Calculated properties

Compound; Space group; Method; Magnitude of CQ(S) [MHz]; Highest pure quadrupole resonance frequency of sulfur [MHz]
PbCdS2; R-3m; r²SCAN; 0.385; 0.192